DFT results

- GaAlBAs₃(010) slab (space group Imm2), 11.3 Å film: HSE03 ionisation energy 5.0 eV
- Ge4S2SeTe (space group R3m), (11-20) surface, 3.9 Å film: HSE06 ionisation energy 5.3 eV
- Cs₂SnBr₄I₂(100) slab (space group I4/mmm), 15.9 Å film: GAM ionisation energy 6.1 eV
- Ga₃PAs₂(110) slab (space group C222₁), 10.6 Å film: HISS+SOC ionisation energy 5.5 eV
- PbSnS₂ (space group P2₁/c), 2D sheet, 1 layer: BEEF-vdW ionisation energy 4.7 eV
- In₄N₃As(112̄0) slab (space group P3m1), 7.3 Å film: GGA-PBEsol ionisation energy 4.9 eV
- Bi₂In₂Sb₂Te₉ (space group C2/m), 2D sheet, 2 layers: HSE06+D3(BJ) ionisation energy 5.3 eV
- Ag₂PdF₄(010) slab (space group P2₁/c), 4.4 Å film: r²SCAN ionisation energy 6.9 eV